Calculated properties

Calculations on beryllium-doped AlAs (F-43m) with a dopant concentration of 3.4×10²⁰ atoms/cm³ (1.56% of the aluminum replaced) (neutral dopants on a regular lattice, r2SCAN cell of the dopant-free crystal, SOC off) with DFT (r2SCAN) (remark: not checked against measurements) yield a free-hole density normalized to the dopant density (p/N_dop) of 1. With TASK on r2SCAN geometries, we obtain for CdTe (F-43m) with N on 3.12% of the Te sites (4.5×10²⁰ cm⁻³) (periodic array of neutral dopants, at the undoped r2SCAN+rVV10 lattice, no spin-orbit coupling) (remark: not checked against measurements) a free-hole density normalized to the dopant density (p/N_dop) of 1. Calculations on Si3Ge (P-4m2) doped with beryllium to 7.5×10²⁰ cm⁻³ (6.25% of the germanium sites) (long-range-ordered alloy, regularly spaced neutral dopants, constrained to the pristine r2SCAN cell, no SO coupling) with DFT (r2SCAN) (remark: not checked against measurements) yield a free-hole density normalized to the dopant density (p/N_dop) of 2. Calculations on crystalline silicon (Fd-3m) doped to 1.5×10²¹ cm⁻³ with substitutional beryllium (3.12 atomic percent) (neutral dopants on a regular lattice, r2SCAN cell of the dopant-free crystal, SOC off) with DFT (r2SCAN) (remark: not checked against measurements) yield a free-hole density normalized to the dopant density (p/N_dop) of 2. Calculations on Si3Ge (P-4m2) doped with beryllium to 7.5×10²⁰ cm⁻³ (2.08% of the silicon sites) (chemically ordered alloy, neutral supercell dopants, site coordinated by 2 Si + 2 Ge, host r2SCAN lattice constants, mm2 site symmetry, SOC neglected) with LAK on r2SCAN geometries (remark: not checked against measurements; another form is close in energy, and other methods may prefer it) yield a free-hole density normalized to the dopant density (p/N_dop) of 2. With TASK on r2SCAN+rVV10 geometries, we obtain for Cd-substituted γ-InSe (R3m, 3.12% Cd on the In site, 5.3×10²⁰ cm⁻³) (bulk layered crystal, periodic neutral dopants, site beside 3 Se and 1 In (lower half of its layer, along z), undoped r2SCAN+rVV10 lattice, site symmetry 3m, no SOC) (remark: not checked against measurements; another form is close in energy, and other methods may prefer it) a free-hole density normalized to the dopant density (p/N_dop) of 1. With DFT (r2SCAN), we obtain for InSb (F-43m) with Ge on 3.12% of the Sb sites (4.5×10²⁰ cm⁻³) (periodic array of neutral dopants, at the undoped r2SCAN+rVV10 lattice, no spin-orbit coupling) (remark: not checked against measurements) a free-hole density normalized to the dopant density (p/N_dop) of 1. With LAK on r2SCAN geometries, we obtain for GaP (F-43m) with Mg on 1.56% of the Ga sites (3.9×10²⁰ cm⁻³) (periodic array of neutral dopants, at the undoped r2SCAN lattice, no spin-orbit coupling) (remark: not checked against measurements) a free-hole density normalized to the dopant density (p/N_dop) of 1. With LAK on r2SCAN+rVV10 geometries, we obtain for 2H-MoSe2:Sb (P63/mmc, [Sb] = 3.2×10²⁰ cm⁻³, 1% of Se sites) (layered crystal in bulk form, neutral dopant superlattice, r2SCAN+rVV10 cell parameters of the undoped host, SOC excluded) (remark: not checked against measurements) a free-hole density normalized to the dopant density (p/N_dop) of 1. Calculations on AlSb:Cd (F-43m, [Cd] = 1.1×10²¹ cm⁻³, 6.25% of the Al sublattice) (neutral dopants in a periodic supercell, lattice constants fixed at the undoped r2SCAN+rVV10 values, without SOC) with DFT (r2SCAN) (remark: not checked against measurements) yield a free-hole density normalized to the dopant density (p/N_dop) of 1. Calculations on BP:Mg (F-43m, [Mg] = 2.7×10²¹ cm⁻³, 6.25% of the B sublattice) (neutral dopants on a regular lattice, r2SCAN cell of the dopant-free crystal, SOC off) with DFT (r2SCAN) (remark: not checked against measurements; one dopant per cell can't show mixed charge states) yield a free-hole density normalized to the dopant density (p/N_dop) of 1.